wurtzite GaN (P63mc), Nb on Ga's site, charge +2, atom: Ga with 4 N at 1.92 to 2.03 Å, 3.3 Å from the defect | r2SCAN | QTAIM atomic charge of Ga in the ground state 1.62 e | shift in the QTAIM atomic charge of Ga from its value in the defect-free crystal 0.01 e
monoclinic IGZO (P2/m, no. 10), Li_Zn-Si_Ga pair, row-ordered Ga/Zn, charge state 0 | r2SCAN | Bader charge of one Ga atom 2.8 Å from the defect center 1.94 e | Bader charge of one O atom 3.0 Å from the defect center -1.31 e | Bader charge of one O atom 3.1 Å from the defect center -1.29 e | Bader charge of one O atom 3.2 Å from the defect center -1.51 e | Bader charge of one O atom 3.5 Å from the defect center -1.32 e | Bader charge of one Ga atom 3.6 Å from the defect center 1.93 e
bare GaAs(110) surface, surface Ga atom (bonded to 3 As, and to O of the adsorbate; 0.5 Å below the adsorbate-free surface's top heavy atom; one of 2 alike) beside the adsorbed product of the step MoO2Cl2 → MoO2Cl* + Cl*, adsorption density 0.74 nm⁻² | r²SCAN on r²SCAN+rVV10 geometries (remark: the product may have lower forms) | Q_Bader of Ga (ground state) 0.82 e | QTAIM charge of Ga in the presence of the core hole, including the hole's charge 0.79 e
β-Ga2O3 (C2/m), S on O's site next to a vacancy of O, charge 0, on the O site with 3 Ga at 1.84 to 1.94 Å, atom: Ga with 2 O at 1.90 to 1.91 Å, 1 S at 2.23 Å and 1 Ga at 2.53 Å, 1.4 Å from the defect | r2SCAN | QTAIM atomic charge of Ga in the ground state 1.13 e | shift in the QTAIM atomic charge of Ga from its value in the defect-free crystal -0.78 e